Simulation summary

We ran rev-vdW-DF2//r2SCAN+rVV10 on the reaction O-Hf(C5H5)2Me* + H2O → O-Hf(C5H5)2(OH)* + CH4 (co-reactant's ligand exchange; following O-H* + HfCp2Me2 → O-Hf(C5H5)2Me* + CH4; the grafted Hf is bonded to one O of the surface) on hydroxylated α-cristobalite SiO2(101) with 4.9 single silanols per nm² (1.63 nm² simulation cell) (remark: r2SCAN+rVV10 missed its lab check on barriers; the saddle may be that of another motion) and found that its activation barrier (from the adsorbed state) is 0.97 eV, its transition-state energy (relative to the separated reactants) is 0.32 eV and its reverse barrier (from the adsorbed products) is 2.24 eV.
When the etch step (*N)2SiF2 + HCl(g) → (*N)SiClF2 + *NH (HCl breaking the Si-N back bond; once the site has reacted with 1 HF) on a-Si3N4 (NH2 areal density = 4.3 nm⁻², NH areal density = 4.3 nm⁻²) (Si site with initial bond lengths Si-F 1.59, 1.61 Å and Si-N 1.73, 1.75 Å, breaking the 1.73 Å bond, 1.16 nm² cell) is calculated with rev-vdW-DF2//r2SCAN+rVV10 (remark: r2SCAN+rVV10 missed its lab check on barriers; a higher saddle may lie on the way; a proton is already shared or passed in the adsorbed state; its edge-sharing tetrahedra may be unusually reactive; one patch of a glass that a learned potential made; one site of one small amorphous model; the surface is metastable, as it has a lower form), the activation barrier (from the adsorbed state) is 1.70 eV.
We ran HSE06-D3(BJ)//r2SCAN+rVV10 on the reaction H* + H* → H2(g) (recombinative desorption) at two top atoms that face each other across a trough (Ga-H and As-H) on otherwise uncovered (110) surface of GaAs (1.35 nm² simulation cell) (remark: r2SCAN+rVV10 missed its lab check on barriers) and found that its activation barrier is 0.73 eV and its reverse barrier (from the adsorbed products) is 1.02 eV.
We ran HSE06-D3(BJ)//r2SCAN+rVV10 on the etch step (*Si)2(*SiCl)SiCl + ClF(g) → (*Si)2SiClF + *SiCl2 (ClF breaking the Si-Si dimer bond) on (100) silicon with a 2×1 dimer reconstruction and every dimer atom singly Cl-terminated (lateral cell size: 1.18 nm²) (remark: r2SCAN+rVV10 missed its lab check on barriers; a lower path may exist; for an etchant aimed at that atom, though a free one may go elsewhere) and found that its activation barrier (from the adsorbed state) is 0.64 eV, its transition-state energy (relative to the separated reactants) is 0.48 eV and its overall barrier (largest rise from any state to a later one) is 0.64 eV.
When the reaction MoO2Cl2 → MoO2Cl* + Cl* (dissociative adsorption) on pristine anatase TiO2(101) (1.16 nm² simulation cell) is calculated with HSE06-D3(BJ)//r2SCAN+rVV10 (remark: r2SCAN+rVV10 missed its lab check on barriers; a lower path may exist), the activation barrier (from the adsorbed state) is 0.24 eV and the overall barrier (largest rise from any state to a later one) is 0.24 eV.
When the etch step *InCl + Cl2(g) → *InCl-Cl + Cl (on 1 P), where Cl is shared with In (Cl2 splitting its Cl-Cl bond; once the site has reacted with 1 Cl2) on clean (110) surface of InP (in-plane supercell area: 1.47 nm2) is calculated with rev-vdW-DF2//r2SCAN+rVV10 (remark: not checked against measurements; a barrierless path may exist; a higher saddle may lie on the way; a lower path may exist; the saddle covers only a later part of the step), the activation barrier (from the start of the path) is 0.46 eV and the transition-state energy (relative to the separated reactants) is -2.21 eV.
When the reaction PH* → P* + H* (decomposition of an adsorbed fragment; the group's H moves to a surface Ge atom that is bonded to its site) bridging neighbouring atoms of two dimers in one row (Ge and Ge) on Ge(001)-(2×1) with no spectator adsorbates around the reaction site (2.56 nm² simulation cell) is calculated with rev-vdW-DF2//r2SCAN+rVV10 (remark: r2SCAN+rVV10 missed its lab check on barriers; other bonds change too; the forward barrier counts from a state in which a bond has already changed; the surface rearranged as it relaxed), the activation barrier (from the start of the path) is 1.29 eV and the reverse barrier is 0.68 eV.
We ran HSE06-D3(BJ)//r2SCAN+rVV10 on the ligand transfer O* + BF3 → O-BF2* + F*, which hands F to a top Y atom (originally bonded to 5 O) on (111)-oriented bixbyite Y2O3 with a clean surface (in-plane supercell area: 1.94 nm2) (remark: not checked against measurements; the ligand ends on another atom) and found that its activation barrier (from the adsorbed state) is 0.54 eV, its transition-state energy (relative to the separated reactants) is -2.38 eV and its reverse barrier is 0.45 eV.
We ran PBE0-D3(BJ) on r2SCAN+rVV10 geometries on the reaction Si-Si + NH3 → Si-NH2 + H-Si of one molecule with one Si-Si bond in Si52N56H16 model of Si-rich a-SiN:H with 13% hydrogen content (bond with the minimum transition-state energy among those sampled) (remark: barely checked against measurements; the glass is a bond-switching model; probably about 0.2 eV too low, to judge by coupled cluster on molecules; a higher saddle may lie on the way) and found that its activation barrier (from the molecule's lowest state beside the bond) is 1.01 eV.
When the reaction PH2C(CH3)3(g) → PHC(CH3)3* + H* (dissociative adsorption; PHC(CH3)3 goes to the Ga atom and H to the P atom) at the two atoms of one dimer (bare Ga and bare P) on GaP(001)-2×4 mixed-dimer surface, clean (computational cell spanning 2.36 nm^2) is calculated with RPBE//r2SCAN+rVV10 (remark: r2SCAN+rVV10 missed its lab check on barriers), the activation barrier (from the adsorbed state) is 0.90 eV, the transition-state energy (relative to the separated reactants) is 0.53 eV and the reverse barrier is 0.84 eV.
We ran r2SCAN+rVV10 on the etch step *ZnF + HF(g) → *ZnF-F + H (on 1 O), where F is shared with Zn and Zn (HF splitting its H-F bond) on fluorinated ZnO(10-10) (wurtzite) with an F coverage of 11.9 nm⁻² (before the step the site Zn has bonds of 1.88, 1.93 and 1.99 (to O) and 2.05 Å (to F), 1.34 nm² slab cell) (remark: not checked against measurements; a higher saddle may lie on the way; the saddle covers only a later part of the step; the surface is metastable, as it has a lower form) and found that its activation barrier (from the start of the path) is 0.05 eV, its transition-state energy (relative to the separated reactants) is -0.86 eV and its overall barrier (largest rise from any state to a later one) is 0.05 eV.
When the reaction Si-O + CH3OH → Si-OCH3 + H-O of one molecule with one Si-O bond in amorphous La2Si2O7 (at one 1.63 Å bond picked for a low transition state and for a low product, with the attacked Si bonded to 4 O, and the leaving O to 1 Si and 2 La at angles of 100° and 130° to the bond) is calculated with PBE0-D3(BJ) on r2SCAN+rVV10 geometries (remark: barely checked against measurements; a learned potential made the glass; other bonds change too; probably about 0.2 eV too low, to judge by coupled cluster on molecules; the search is unsure in glasses with a metal; the highest of 2 saddles; includes the molecule's move from another atom, where it may react more easily), the activation barrier (from the molecule's lowest state beside the bond) is 0.25 eV.